{"formula": "SrCuSe2", "sg": "#123", "xc": "DFT-r2SCAN", "volume [Å³/atom]": 25.1}
{"formula": "LiAlPb2O6", "sg": "R3", "xc": "MS-B86bl", "theoretical smallest direct gap [eV]": 1.136}
{"formula": "AuGaClBr3", "sg": "#1", "xc": "DFT-r2SCAN", "lowest optical phonon at the zone centre (negative if imaginary) [cm⁻¹]": 29.33}
{"formula": "SrIrIn", "sg": "#62", "xc": "DFT-PBEsol", "energy of formation [eV/atom]": -0.33}